Calculated properties

CuCoFe2(110) (space group Pmmm), film 6.2 angstroms in thickness / EAM (force field) / E_surf: 1.50 J m⁻²
Ga3InO6 (space group R3) / DFT (PBE) / computed VBM–CBM gap: 2.23 eV [observed: (In0.25Ga0.75)2O3 (alloy): band gap = 4.55 eV (PLD film)]
Zn5MgO6 (space group P3m1), substitutional F impurity at the O site (site 2 of 6), site fraction 1/18 / SevenNet-0 (machine-learned potential) / substitution energy: 0.23 eV
K4PtNiH4 (space group P4/mmm), neutral K interstitial, 30-atom cell, from the pure elements / DFT (PBEsol) / ΔE_f: 1.69 eV
NbTaLi2O6 (space group R3), neutral Nb-on-Li antisite (site 2 of 2), 40-atom supercell / DFT (PBEsol) (remark: doubtful: the moment doesn't fit the electron count, so bands are partly filled on this k-mesh) / total magnetization of the cell: 1.434 μB / highest spin magnetic moment among all atomic sites: 0.470 μB
GaInSeTe (space group P3m1), isolated sheet, layer number N = 1 / PBE+D3 (remark: doubtful) / ionisation energy: 5.13 eV
Ta2LiNaO6 (space group Cmmm) / DFT-LDA / average distance between Li and its 8 nearest neighbours: 2.540 Å
Si3Ge5 (space group P-43m) / GFN1-xTB (tight binding) / G_H: 37.61 GPa / VRH-averaged elastic modulus E: 96.47 GPa / ΔH_mix from the Fd-3m end members Si and Ge: -46.24 meV atom⁻¹ / Poisson's ratio (Voigt–Reuss–Hill average): 0.282 / hardness (Vickers, empirical estimate): 5.679 GPa / longitudinal sound velocity v_l (polycrystalline): 5.595 km s⁻¹
ZrHfO4 (space group I4_1/a), neutral Hf-site vacancy, 24-site supercell, all Δμ = 0 relative to the elemental phases / MACE-MPA-0 (machine-learned potential) / ΔE_f: 15.89 eV
Li4Cl3Br(010) (space group C2/m), film 9.1 angstroms in thickness / r2SCAN meta-GGA / ionisation energy: 6.71 eV
Ge4H, sheet, with Br for the outermost H / DFT (PBE) / work function: 5.45 eV
PdTeSe (space group P2_13) / HSEsol / computed VBM–CBM gap: 0.00 eV